amorphous Al2O3 with 7.2 OH per nm², reaction Mo(C6H6)2 → Mo(C6H6)* + C6H6 at a full inhibitor layer of (dimethylamino)trimethylsilane (bound by SiMe3(NMe2) + H* → SiC3H9* + C2H7N; 2.7 per nm²), less one molecule per cell,, 1.11 nm² cell, gas at 10 Pa | transition-state theory on optB88-vdW//r2SCAN+rVV10 (remark: not checked against measurements; a structure isn't fully relaxed; from a constrained structure, not a true saddle; one patch of a glass that a learned potential made; the slab has a lower form; the true top may be higher; with estimated vibrations) | log10 of the reactive uptake coefficient at 250 °C -12.2
SiO2 film on a relaxed Si0.25Ge0.75(001) substrate, Si atom (bonded to 2 Si at 2.39 to 2.43 Å and 2 Ge at 2.42 to 2.44 Å; 2.3 Å into the Si0.25Ge0.75 from the interface) in a stack | HSE06 ΔSCF (remark: atoms' shifts narrowly missed their lab check; one small model of the interface; the alloy is an ordered stand-in; the frozen core made Si's shifts 12% too large in test molecules) | ΔBE(Si 2p) vs. the Si0.25Ge0.75 interior mean -0.10 eV
SiC (P6_3mc), primary knock-on silicon atom, polytype 4H, PKA site: one of the inequivalent sites, coordination: 4 C, cell: 192 atoms, 0 K, recoil angle: ~3° to [10-10] and 17° to a bonded neighbor's direction, impact parameter: 0.5 Å to C at 1.8 Å along the recoil axis, recoil energy: 24.8 eV, one trajectory | r2SCAN molecular dynamics | potential energy relative to the perfect crystal at 36.67 fs 21.45 eV | potential energy relative to the perfect crystal at 56.3 fs 20.14 eV | potential energy relative to the perfect crystal at 81.55 fs 17.37 eV | potential energy relative to the perfect crystal at 124.29 fs 16.16 eV | potential energy relative to the perfect crystal at 183.89 fs 14.90 eV | potential energy relative to the perfect crystal at 275.17 fs 13.74 eV
the reaction CH3C(CH)NC(CH3)(O)NC(CH2)CH2* → CH3C(CH)NC(CH3)NC(CH2)CH2* + O* on Cu(111) | harmonic transition-state theory on r2SCAN+rVV10//rev-vdW-DF2 (remark: the same calculation in rev-vdW-DF2 missed its lab check on barriers) | lg(k_fwd/s⁻¹) at 200 °C 9.3 | lg(k_fwd/s⁻¹) at 300 °C 10.0 | lg(k_fwd/s⁻¹) at 400 °C 10.5 | lg(k_rev/s⁻¹) at 300 °C, site-normalised, unit coverages 3.8
the aqueous cleavage of the Si-As bond of Si(OH)3-AsH2 (a cluster model of arsenic-doped silicon) by water, 3 further explicit waters, in pure water, an alternative to the lowest path found, associative path | PBE0-D3(BJ)/SMD//B3LYP-D4 (remark: this method missed its lab check) | ΔG‡(25 °C, largest rise from reactants or any earlier minimum) 71.2 kJ mol⁻¹
low-density a-InGaZnO4 (ρ = 5.53 g/cm³), Zn atom (bonded to 3 O; to 4 O without the defect; 3.14 Å from the defect) at an O vacancy (charge +2; the missing O was bonded to 2 In and 1 Ga; nearest metals In at 2.4 Å, In at 2.5 Å, Ga at 2.9 Å, Ga at 3.0 Å and Zn at 3.1 Å) | r2SCAN (remark: not checked against measurements; a learned potential made the glass; without the cell's charged background, about 0.2 eV higher per unit of positive charge; with the core hole its sign may differ) | initial-state Zn 1s core-level shift (CLS) from the mean Zn binding energy in the defect-free film 0.82 eV | ΔEB(Zn 1s, initial state) with respect to the same site in the defect-free cell 0.28 eV
PtO_ads → Pt_ads + O_ads on the (111) surface of platinum | RPBE//rev-vdW-DF2 (remark: the barrier may be far too high, as the path may not begin at the reactant's lowest pose) | activation energy from the adsorbed reactant 1.22 eV
one Mg atom on a substrate-free 1T-HfS2 single layer with an isolated S vacancy in the upper atomic plane of S, as adsorbed, bottom-side approach | r2SCAN+rVV10 (remark: this method missed its lab check) | z (mid-plane of the sheet = 0) -2.50 angstrom
an adlayer of atomic Br on Mo(110), 1.12 nm² cell | rev-vdW-DF2 (remark: at best metastable in rev-vdW-DF2; a forced packing, past saturation) | mean formation energy per adsorbate at 12.5 per nm², against Br2(g) -1.50 eV
gas-phase dissociation Si(NMe2)2(OEt) → Si(NMe2)(OEt) + NMe2 | PBE0-D3(BJ)//ωB97X-D3(BJ) (remark: not checked against measurements) | bond strength (BDE, 0 K) 1.91 eV
SiHF2 adsorbed on Rh(211) | rev-vdW-DF2 (remark: some starts fell apart, so it may be short-lived) | net Bader charge of the adsorbate 0.22 e | change in work function due to adsorption of one adsorbate per 1.07 nm² 0.34 eV | wavenumber of the stiffest harmonic adsorbate mode 2115 cm⁻¹
N* on Ir(111) with 5.8 pre-adsorbed CH* per nm², 1.03 nm² of surface per periodic cell | rev-vdW-DF2 (remark: this method missed its lab check on clean surfaces) | energy of formation from NH3(g) and H2(g) 0.97 eV | ΔE_ads relative to the clean surface (positive = weaker adsorption) 0.47 eV
amorphous SiO2 with 4.1 OH per nm², reaction O-H* + TiCl4 → O-TiCl3* + HCl at a full inhibitor layer of bis(dimethylamino)dimethylsilane (bound by SiMe2(NMe2)2 + H* → SiC4H12N* + C2H7N; 2.1 per nm²), less one molecule per cell,, 1.45 nm² cell | optB88-vdW//r2SCAN+rVV10 (remark: not checked against measurements; one patch of a glass that a learned potential made; the reference layer relaxed to a lower form; the slab has a lower form) | E(adsorbed products) − E(separated reactants) -0.19 eV | ΔEr for non-interacting reactants going to non-interacting products 0.10 eV
2×1-reconstructed Si(001), otherwise H-terminated, reaction SiH2Cl2(g) → SiH2Cl* + Cl* (dissociative adsorption; SiH2Cl goes to the Si atom and Cl to the Sb atom) at the two atoms of one dimer (bare Si and bare Sb), cell cross-section 2.36 nm² parallel to the surface | r2SCAN+rVV10 (remark: other bonds change too; the surface rearranged as it relaxed) | ΔE_ZPE for the forward barrier, measured from the beginning of the path -0.05 eV | ZPE correction to the transition state energy, referenced to the separated reactants -0.04 eV | zero-point energy correction to the reaction energy from the separated reactants to the product -0.01 eV
Al(C2H5)F2(ads) → Al(C2H5)F(ads) + F(ads) on NiAl(110) with mixed Al/Ni termination | rev-vdW-DF2 (remark: this method puts whole depositions too far uphill) | reaction energy relative to isolated adsorbed species, without coadsorbate interactions 0.71 eV
bare amorphous HfO2, top Hf atom (originally bonded to 5 O) carrying 1 HCOO (the surface has 1 H on its O atoms), 1.19 nm² cell | r2SCAN+rVV10 (remark: one patch of a glass that a learned potential made) | Bader atomic charge of Hf 2.73 e | sum of the Bader charges of the ligands -0.73 e | outward shift of the Hf atom 0.11 angstrom | smallest bond length linking the hafnium atom to the surface 2.02 angstrom | number of surface atoms still bonded to the Hf atom 5
EtI adsorbed on β-Si3N4(0001) with 6.0 F and 6.0 NH per nm², not dissociated, surface concentration 0.67E14 cm-2 | r2SCAN+rVV10 | shortest adsorbate-surface I(ads)···F(surf) contact (non-bonded) 3.23 angstrom | largest change in iodine-carbon bond length on adsorption 0.009 angstrom | largest change in carbon-hydrogen bond length on adsorption 0.001 angstrom | largest change in C-C bond length on adsorption 0.000 angstrom
fluorine-passivated Si(100)-2×1 surface with a single F on every dimer atom, Cl atom (in Cl2HSi; bonded to Si; one of 2 alike) of reacted SiHCl3 (split into Cl2FHSi (with F from the slab, with no bond to the surface) and Cl (on Si)), at a coverage of 0.85/nm² | r2SCAN+rVV10 (remark: other products may be lower) | d_Cl-Si 2.02 angstrom | height above the topmost non-hydrogen atom of the adsorbate-free surface 2.6 angstrom
gaseous RhOF2, name: difluorooxorhodium | ωB97M-V//ωB97X-D3(BJ) (remark: not checked against measurements; a ground state's spin is unsure) | adiabatic IP 11.48 eV
tetragonal (P42/nmc) Hf0.5Zr0.5O2 with Y on 6.25% of the cation sites and compensating vacancies on 1.56% of the O sites, clamped to the polar phase's (001) plane at -2% biaxial strain, in its own lowest orientation, one quasi-random Hf15Zr15Y2O63 cell | r2SCAN+rVV10 | unit-cell volume per cation site 32.76 Å3 | σin-plane, mean (+ tensile, − compressive) -6.9 GPa
reaction Al(acac)(CH3)* → Al(CH3)* + acac* on Ru(10-15), acac: acetylacetonate | rev-vdW-DF2 (remark: the saddle is mainly another motion than the bond's breaking) | transition-state Al–O bond length for the bond being broken 1.97 angstrom | ν‡ (magnitude of the imaginary frequency, fixed slab) 71 cm⁻¹ | q_ads(TS), net Bader charge 0.18 e | ZPE correction to the forward barrier -0.01 eV
K2SnBi (Pbcm), r²SCAN meta-GGA geometry, axes labelled b, a, c from longest to shortest | PBEsol (remark: without dispersion, so weakly bound layers or chains may lie too far apart) | ballistic conductance per unit area across the (001) plane 0.194 ×10¹⁵ S/m² | ballistic conductance per unit area across the (100) plane 0.0339 ×10¹⁵ S/m² | ballistic conductance per unit area across the (010) plane 0.0395 ×10¹⁵ S/m² | ballistic conductance per unit area across the (110) plane 0.0369 ×10¹⁵ S/m² | ballistic conductance per unit area across the (101) plane 0.146 ×10¹⁵ S/m² | ballistic conductance per unit area across the (011) plane 0.177 ×10¹⁵ S/m²
gaseous Ta(NtBu)(OH), name: (tert-butylimido)(hydroxo)tantalum | r2SCAN-D4//ωB97X-D3(BJ) (remark: not checked against measurements) | vertical ionisation energy (VIE) 6.56 eV | adiabatic IP 6.44 eV | EA (vertical) 0.68 eV | adiabatic electron affinity (AEA) 0.83 eV | vertical detachment energy (VDE) of the anion 1.31 eV
tetragonal Hf0.5Zr0.5O2:In,Ta (P42/nmc, 12.5% In and 12.5% Ta relative to all cations), zero stress, one Hf12Zr12In4Ta4O64 special quasirandom structure (SQS) | HSE06 on r2SCAN+rVV10 geometries (remark: the same calculation in r2SCAN+rVV10 missed its lab check) | total energy difference with respect to the polar Pca2_1 polymorph 37.8 meV per formula unit
aqueous-phase acidic hydrolysis of the silicon–nitrogen bond by H3O⁺ in silicon nitride modeled as the Si(NH2)3-NHSi(OH)3 cluster, 3 additional explicit water molecules, 1 M etchant, associative mechanism | LC-ωPBE-D3(BJ)/SMD//B3LYP-D4 (remark: this method missed its lab check; in ωB97M-V/SMD it lies below a neighboring minimum, so is no barrier from that side) | Gibbs free energy change from the isolated reactants to the second transition state (hydrogen transfer) at 25 °C -12.9 kJ mol⁻¹
In-Ga-Zn oxide (amorphous, 3:2:1 metal atomic ratio), O atom (neighbours Ga at 1.86 Å (which has 3 O), Ga at 2.08 Å (6 O), In at 2.16 Å (4 O), In at 2.32 Å (6 O); 3.22 Å from the defect) at an O vacancy holding one H (charge 0; as H on metal; the missing O was bonded to 1 In, 2 Ga and 1 Zn; nearest metals In at 1.8 Å, Ga at 2.0 Å, Zn at 2.2 Å, Ga at 2.5 Å and Ga at 3.5 Å) | HSE06 on r2SCAN geometries (remark: a learned potential made the glass; it may ionize in a larger cell; this form is never the stable one in HSE06) | s-like net spin within the atom's PAW radius 0.006 electrons | p contribution to the atom's net spin in its projector augmented-wave (PAW) sphere 0.050 electrons
reaction Mo((CH3)3CN)2(N(CH3)2)2(g) + 2/3 Si3H8(g) → MoSi2(s) + 2 CH3C(CH2)CH3(g) + 2 CH3NCH2(g) + 14/3 H2(g) + N2(g) | r2SCAN+rVV10//rev-vdW-DF2 (remark: this method missed its lab check, putting depositions too far uphill) | ΔE_rxn (electronic) 2.41 eV | reaction free energy ΔG(T = 200 °C, pi = 1 bar for each gas) -3.51 eV | reaction free energy ΔG(T = 300 °C, pi = 1 bar for each gas) -4.56 eV | reaction free energy ΔG(T = 400 °C, pi = 1 bar for each gas) -5.62 eV
bare TiN(100) versus amorphous SiO2 with 4.1 OH per nm², initial uptake of (2,4-dimethylpentadienyl)(ethylcyclopentadienyl)ruthenium after the inhibitor pyridine (100 Pa; a full layer wherever it stays), precursor at 10 Pa | transition-state theory on r2SCAN+rVV10 (no better than guessing on published processes) (remark: this method missed its lab check on sticking probabilities; first steps on ideal surfaces, not a film's selectivity; one patch of a glass that a learned potential made; the slab has a lower form; this approach missed its lab check on selectivity; uptake on SiO2 is rough; uptake on TiN(100) may be too low) | log₁₀(r(TiN(100))/r(SiO2)), T = 250 °C -64.3 | log₁₀(r(TiN(100))/r(SiO2)), T = 350 °C -55.0
ZrN (Fm-3m), Si migration by the vacancy mechanism, on Zr's site, paired with a vacancy of Zr | optB86b-vdW on r2SCAN geometries (remark: not checked against measurements) | solute–vacancy binding energy (positive = attractive) 0.37 eV
In-Ga-Zn oxide (amorphous, 1:4:1 metal atomic ratio), O atom (bonded to 3 Ga; 3.18 Å from the defect) at interstitial H (charge +1; as a hydroxyl; nearest metals Ga at 2.5 Å, Ga at 2.5 Å, Ga at 2.7 Å, Ga at 2.7 Å and Ga at 2.8 Å) | HSE06 on r2SCAN geometries (remark: such values missed their lab check; a learned potential made the glass) | oxygen-17 quadrupolar coupling C_Q 6.05 MHz
anatase TiO2 (001), hydroxylated with 4.7 terminal OH per nm², at a HCl coverage of 1.6 per nm², simulation cell with a 1.28 nm² cross-section parallel to the surface | r2SCAN+rVV10 | initial mean Bader charge of surface O later bonded to 1 added H -1.13 e | mean net atomic charge (Bader) after modification, surface O with 1 added H neighbours -1.24 e | avg. O-Ti back bond length, surface before modification, intact bonds, surface O with 1 added H 1.808 angstrom | final mean length of surviving O–Ti back bonds at surface O coordinated by 1 added H 2.079 angstrom
short-circuited thin-film capacitor of (001)-oriented P4mm KNbO3 contacted by the SrO planes of two SrNbO3(001) electrodes, thickness 17 cation planes, terminated by NbO2, SrNbO3 in the cubic perovskite structure strained to match the ferroelectric, abrupt junctions, single-domain state | r2SCAN+rVV10 (remark: not checked against measurements; carriers spilled into the film in r2SCAN+rVV10, so barriers and fields reflect a pinned band edge, not the interface) | out-of-plane zero-field polarization of the structure at the film center 12.5 μC cm⁻²